First-principles data

formula  symmetry  case  method  substitutional energy [eV]
trigonal Ba5Ta4O15 (barium tantalum oxide)  P-3m1  Sc_Ba (site 1 of 3), sublattice concentration 1/5  HSE06  2.1